a single W adatom on Cu(111) with Ru in a quarter of its top layer; PBEsol (remark: not checked against measurements; the adatom is metastable, as it's lower once it enters or rearranges the surface; the added element's arrangement is assumed); activation energy for adatom hopping along the easiest direction 0.419 eV; exchange-mechanism migration barrier of the adatom at the surface 0.972 eV
single Zn adatom on the W(100) surface; PBEsol (remark: the same calculation in r2SCAN+rVV10 missed its lab check on barriers); activation energy for adatom hopping along the easiest direction 0.810 eV; adatom migration barrier for hopping in the second most favourable direction 0.928 eV
a single Mg adatom on bare InAs(110); HSE06//r2SCAN+rVV10 (remark: the same calculation in r2SCAN+rVV10 missed its lab check on barriers; the adatom is metastable, as it's lower once it enters or rearranges the surface); activation energy for adatom hopping along the easiest direction 0.730 eV; adatom migration barrier for hopping in the second most favourable direction 1.093 eV
Na_1 on monolayer MoSe2; PBEsol (remark: the same calculation in r2SCAN+rVV10 missed its lab check on barriers); activation energy for adatom hopping along the easiest direction 0.071 eV
lone Ni adatom on biaxially stretched single-layer WSe2 (3% tensile strain); r2SCAN+rVV10 (remark: this method missed its lab check on barriers; the adatom is metastable, as it's lower once it enters or rearranges the surface); activation energy for adatom hopping along the easiest direction 0.994 eV
a single F adatom on Nb(110); RPBE (remark: the same calculation in r2SCAN+rVV10 missed its lab check on barriers); activation energy for adatom hopping along the easiest direction 0.124 eV
single Ag adatom on fully H-passivated 4H-SiC(0001), one H on every outermost Si atom; rev-vdW-DF2 (remark: the same calculation in r2SCAN+rVV10 missed its lab check on barriers); activation energy for adatom hopping along the easiest direction 0.002 eV
a single Ge adatom on TiN(111), with a full layer of O in the places of the next N; rev-vdW-DF2 (remark: the same calculation in r2SCAN+rVV10 missed its lab check on barriers; an idealized termination); activation energy for adatom hopping along the easiest direction 0.245 eV
a single W adatom on two layers of pseudomorphic W on Ta(110); PBEsol (remark: not checked against measurements; the added element's arrangement is assumed); activation energy for adatom hopping along the easiest direction 1.023 eV
Ti monomer on bare GaAs(110); PBEsol (remark: the same calculation in r2SCAN+rVV10 missed its lab check on barriers; the adatom is metastable, as it's lower once it enters or rearranges the surface; it may sink or react before it hops; it lies within the top layers, so is no ordinary adatom; assumes that the spin changes freely along the path; functionals disagree on its spin); activation energy for adatom hopping along the easiest direction 0.889 eV; adatom migration barrier for hopping in the second most favourable direction 1.263 eV
single Nb adatom on the Pd(100) surface; PBEsol (remark: the same calculation in r2SCAN+rVV10 missed its lab check on barriers; the adatom is metastable, as it's lower once it enters or rearranges the surface); activation energy for adatom hopping along the easiest direction 1.828 eV; exchange-mechanism migration barrier of the adatom at the surface 0.313 eV
a single Rh adatom on Os(0001); RPBE (remark: the same calculation in r2SCAN+rVV10 missed its lab check on barriers); activation energy for adatom hopping along the easiest direction 0.448 eV
single F adatom on bare rutile TiO2(110); rev-vdW-DF2 (remark: the same calculation in r2SCAN+rVV10 missed its lab check on barriers; it may desorb before it hops; depends on the slab's thickness); activation energy for adatom hopping along the easiest direction 1.258 eV; adatom migration barrier for hopping in the second most favourable direction 3.056 eV
lone Ni adatom on Ni(111) strained biaxially by −3%; RPBE (remark: not checked against measurements); activation energy for adatom hopping along the easiest direction 0.081 eV
a single Cr adatom on bare InP(110); HSE06//r2SCAN+rVV10 (remark: the same calculation in r2SCAN+rVV10 missed its lab check on barriers; the adatom is metastable, as it's lower once it enters or rearranges the surface; it may sink or react before it hops; it lies within the top layers, so is no ordinary adatom); activation energy for adatom hopping along the easiest direction 0.314 eV
single Rh adatom on the Fe(100) surface; r2SCAN+rVV10 (remark: this method missed its lab check on barriers); activation energy for adatom hopping along the easiest direction 1.454 eV; exchange-mechanism migration barrier of the adatom at the surface 1.307 eV
isolated Pt adatom on strained Ir(111) (in-plane ε_xx = ε_yy = −3%); PBEsol (remark: not checked against measurements); activation energy for adatom hopping along the easiest direction 0.271 eV
single Sb adatom on the Mo(100) surface; RPBE (remark: the same calculation in r2SCAN+rVV10 missed its lab check on barriers); activation energy for adatom hopping along the easiest direction 1.080 eV
Os monomer on bare RuAl(110); rev-vdW-DF2 (remark: the same calculation in r2SCAN+rVV10 missed its lab check on barriers); activation energy for adatom hopping along the easiest direction 1.096 eV
single Na adatom on the Au(111) surface; r2SCAN+rVV10 (remark: this method missed its lab check on barriers); activation energy for adatom hopping along the easiest direction 0.023 eV
isolated Ge adatom on single-layer hexagonal BN; PBEsol (remark: the same calculation in r2SCAN+rVV10 missed its lab check on barriers; the search for paths was incomplete; a saddle lies slightly off the traced path); activation energy for adatom hopping along the easiest direction 0.432 eV
Hf monomer on bare MgO(100); rev-vdW-DF2 (remark: the same calculation in r2SCAN+rVV10 missed its lab check on barriers; the program warned about an electronic state; assumes that the spin changes freely along the path); activation energy for adatom hopping along the easiest direction 0.794 eV
single indium atom on the clean, distorted (100) face of cubic TaN; RPBE (remark: the same calculation in r2SCAN+rVV10 missed its lab check on barriers; a soft, vacancy-free slab, unlike the real crystal); activation energy for adatom hopping along the easiest direction 0.259 eV; adatom migration barrier for hopping in the second most favourable direction 0.347 eV
isolated Au adatom on strained Ti(0001) (in-plane ε_xx = ε_yy = −1.5%); PBEsol (remark: not checked against measurements; the program warned about an electronic state); activation energy for adatom hopping along the easiest direction 0.100 eV